Calculated properties

Task: estimate the the study of doping limits (r2SCAN, against HSE06's band edges) result for rock-salt beryllium oxide.
Answer: n-type doping limit below the conduction-band bottom 5.83 eV

Task: estimate the the study of doping limits (r2SCAN, against HSE06's band edges) result for BaGe7P10 (space group P1).
Answer: n-type doping limit below the conduction-band bottom 0.03 eV

Q: What does the study of doping limits (r2SCAN+rVV10, against HSE06's band edges) give for Al$_2$P$_4$Sr$_3$ (space group C2/c, #15)?
A: The n-type doping limit below the conduction-band bottom is -0.284 eV and the p-type doping limit above the valence-band top is -0.19 eV.

Q: What does the study of doping limits (r2SCAN+rVV10, against HSE06's band edges) give for Rb2Ca(CO3)2 (space group R-3m)?
A: The n-type doping limit below the conduction-band bottom is 2.17 eV and the p-type doping limit above the valence-band top is 0.08 eV.

Q: What does the study of doping limits (r2SCAN+rVV10, against HSE06's band edges) give for LiScTe$_2$ (space group P$\bar{3}$m1, #164)?
A: The n-type doping limit below the conduction-band bottom is -0.46 eV, the p-type doping limit above the valence-band top is -0.20 eV and the lower doping limit is -0.46 eV.

Q: What does the study of doping limits (r2SCAN+rVV10, against HSE06's band edges) give for Ag$_2$HgSe$_2$ (space group P2$_1$/c, #14)?
A: The n-type doping limit below the conduction-band bottom is -0.18 eV.

Q: What does the study of doping limits (r2SCAN, against HSE06's band edges) give for CsCuO (space group Cmcm, #63)?
A: The n-type doping limit below the conduction-band bottom is 0.17 eV and the p-type doping limit above the valence-band top is -0.85 eV.

Task: estimate the the study of doping limits (r2SCAN, against HSE06's band edges) result for orthorhombic magnesium germanium nitride.
Answer: n-type doping limit below the conduction-band bottom 0.73 eV and p-type doping limit above the valence-band top 1.15 eV

Task: estimate the the study of doping limits (r2SCAN+rVV10, against HSE06's band edges) result for BiMgScSe$_4$ (space group P2/m, #10).
Answer: n-type doping limit below the conduction-band bottom 0.91 eV, p-type doping limit above the valence-band top 0.09 eV and higher doping limit 0.91 eV

Task: estimate the the study of doping limits (r2SCAN+rVV10, against HSE06's band edges) result for Ag$_2$CdGeS$_4$ (space group Pna2$_1$, #33).
Answer: n-type doping limit below the conduction-band bottom 0.48 eV and p-type doping limit above the valence-band top 0.47 eV

Task: estimate the the study of doping limits (r2SCAN, against HSE06's band edges) result for antifluorite dimagnesium carbide.
Answer: n-type doping limit below the conduction-band bottom -0.05 eV, p-type doping limit above the valence-band top 0.19 eV and higher doping limit 0.19 eV

Q: What does the study of doping limits (r2SCAN, against HSE06's band edges) give for Cu2InGaTe4 (space group I-4)?
A: The n-type doping limit below the conduction-band bottom is 0.429 eV and the p-type doping limit above the valence-band top is -0.30 eV.

Task: estimate the the study of doping limits (r2SCAN, against HSE06's band edges) result for P$_8$Sr$_5$ (space group C2/m, #12).
Answer: n-type doping limit below the conduction-band bottom -0.14 eV, p-type doping limit above the valence-band top 0.01 eV and lower doping limit -0.14 eV

Q: What does the study of doping limits (r2SCAN+rVV10, against HSE06's band edges) give for AgGaGeSe$_4$ (space group I$\bar{4}$, #82)?
A: The n-type doping limit below the conduction-band bottom is 0.60 eV and the p-type doping limit above the valence-band top is 0.41 eV.

Task: estimate the the study of doping limits (r2SCAN, against HSE06's band edges) result for Ag2HgGeSeS3 (space group Cm).
Answer: n-type doping limit below the conduction-band bottom 0.07 eV and p-type doping limit above the valence-band top 0.29 eV

Q: What does the study of doping limits (r2SCAN, against HSE06's band edges) give for silver zinc tin sulfide (Ag$_2$ZnSnS$_4$) (space group I$\bar{4}$, #82)?
A: The n-type doping limit below the conduction-band bottom is 0.134 eV and the p-type doping limit above the valence-band top is 0.14 eV.

Task: estimate the the study of doping limits (r2SCAN, against HSE06's band edges) result for Mg$_2$S$_3$Zn (space group Cc, #9).
Answer: n-type doping limit below the conduction-band bottom 0.114 eV and p-type doping limit above the valence-band top 0.29 eV

Q: What does the study of doping limits (r2SCAN, against HSE06's band edges) give for B$_3$InO$_6$ (space group C2, #5)?
A: The n-type doping limit below the conduction-band bottom is -0.39 eV and the p-type doping limit above the valence-band top is 0.75 eV.

Task: estimate the the study of doping limits (r2SCAN, against HSE06's band edges) result for chalcopyrite AgAlS2 (space group I-42d).
Answer: n-type doping limit below the conduction-band bottom 1.14 eV, p-type doping limit above the valence-band top -0.04 eV and higher doping limit 1.14 eV

Task: estimate the the study of doping limits (r2SCAN, against HSE06's band edges) result for Cu$_2$SSe$_2$Si (space group Cmc2$_1$, #36).
Answer: n-type doping limit below the conduction-band bottom 1.041 eV and p-type doping limit above the valence-band top -0.50 eV

Q: What does the study of doping limits (r2SCAN+rVV10, against HSE06's band edges) give for Ho2PoS2 (space group Immm)?
A: The n-type doping limit below the conduction-band bottom is -0.18 eV and the p-type doping limit above the valence-band top is 0.61 eV.

Q: What does the study of doping limits (r2SCAN, against HSE06's band edges) give for CuLa$_3$S$_7$Si (space group P6$_3$, #173)?
A: The n-type doping limit below the conduction-band bottom is 0.37 eV, the p-type doping limit above the valence-band top is -0.01 eV and the higher doping limit is 0.37 eV.

Q: What does the study of doping limits (r2SCAN, against HSE06's band edges) give for CdLaOP (space group R$\bar{3}$m, #166)?
A: The n-type doping limit below the conduction-band bottom is 0.62 eV and the p-type doping limit above the valence-band top is -0.14 eV.

Task: estimate the the study of doping limits (r2SCAN, against HSE06's band edges) result for As$_4$Ga$_2$HgSn (space group I$\bar{4}$2m, #121).
Answer: n-type doping limit below the conduction-band bottom -0.56 eV and p-type doping limit above the valence-band top 0.34 eV